Calculated properties

## trigonal AlGeSb (No. 164)
r2SCAN+rVV10 results
formation energy: 0.00 eV/atom

## monoclinic ZrSi$_{2}$O$_{6}$ (No. 15)
r2SCAN meta-GGA results
formation energy: -3.23 eV/atom

## Y6Pd2Zn (Immm)
r2SCAN meta-GGA results
formation energy: -0.49 eV/atom

## tetragonal Cu$_{8}$Si (No. 139)
revTPSS results
formation energy: -0.07 eV/atom

## tetragonal Sr$_{3}$Al$_{2}$O$_{6}$ (tristrontium aluminate) (No. 139)
r2SCAN+rVV10 results
formation energy: -3.24 eV/atom
measured: Sr3Al2O6 (Pa-3): formation enthalpy -3544.7 kJ/mol (298 K)

## cubic CsAlO$_{2}$ (cesium aluminate) (No. 227)
HSE06+D3 results
formation energy: -2.71 eV/atom

## cubic IrBe$_{4}$Al (No. 216)
r2SCAN meta-GGA results
formation energy: -0.63 eV/atom

## orthorhombic Tl$_{2}$VO$_{3}$ (No. 36)
r2SCAN+U results
formation energy: -1.61 eV/atom

## tetragonal YHfSn (No. 129)
DFT (PBEsol) results
formation energy: -0.60 eV/atom

## rhombohedral Nb$_{2}$Ru$_{3}$Ge$_{2}$ (No. 160)
r2SCAN meta-GGA results
formation energy: -0.46 eV/atom

## hexagonal MgNiIn (No. 194)
r2SCAN meta-GGA results
formation energy: -0.15 eV/atom

## orthorhombic N$_{2}$O (nitrous oxide) (No. 62)
rev-vdW-DF2 results
formation energy: 0.02 eV/atom

## orthorhombic Y$_{2}$B$_{3}$C$_{2}$ (No. 65)
r2SCAN meta-GGA results
formation energy: -0.61 eV/atom

## tetragonal zircon bismuth vanadate
r2SCAN+rVV10 results
formation energy: -2.15 eV/atom

## hexagonal BaGeTeO$_{6}$ (No. 188)
r2SCAN meta-GGA results
formation energy: -1.96 eV/atom

## Lu7Y8ScO16(O2)8 (Cm)
r2SCAN meta-GGA results
formation energy: -3.20 eV/atom